First-principles data

BaAl2S4 (P4/nbm, #125) / hybrid DFT (HSE06) / a 7.812 Å / lattice parameter c 5.913 Å / density 2.940 g/cm^3 / mean NN distance 2.405 Å / shortest interatomic distance d_min 2.253 Å
RhCo5Ni4 (P1, #1), palladium substituting for nickel (site 2 of 4), 1 out of 12 / DFT-LDA (remark: doubtful: it includes the strain energy of another functional's geometry) / energy of substitution 0.39 eV
Zn3Mo2O9 (P21/m), H substituting for O (site 7 of 7), 1 in 18 / PBEsol+DMFT / maximum dynamically screened moment of a d shell in the paramagnetic state 0.898 μ_B / largest instantaneous d-electron local moment 1.697 μ_B
CsKS (P4/nmm), (100) surface, 7.6 Å film / DFT-LDA / computed lowest direct bandgap 1.477 eV
SrCaCr2O8 (I-4m2), neutral F interstitial, 36-atom cell / DFT (r2SCAN) / M_tot per cell 1 μ_B / max. atomic spin moment ms 0.541 μ_B
MgPb2S2Se (P3m1, #156), chlorine substituting for selenium, 1 out of 4 / DFT (r2SCAN) (remark: doubtful) / M_tot per cell 0.220 μ_B / max. atomic spin moment ms 0.011 μ_B
TaPd (P4/nmm), (110) surface, 4.6 Å film / MGGAC / computed energy gap 0.00 eV
NaAlSe2 (I-42d, #122) / DFT (PBEsol) / C44 16.88 GPa
Nb4Co6SiGe (P-6m2, #187) / DFT (PBEsol) / electronic density of states near the Fermi level (within about 0.4 eV) 1.137 states/eV per atom
Co2AlSi, (110) film, ca. 8 Å thick, in the ordered crystal's own setting, outermost Al sites occupied by Ga / GAM / magnetic moment 0.21 μB/atom
Mn2ZnC (R3m), (11-20) surface, 5.6 Å film / hybrid DFT (HSE06) / computed energy gap 0.00 eV
LaLu3Cr4C2Si4 (Amm2, #38) / r²SCAN+rVV10 / heat of formation -0.45 eV per atom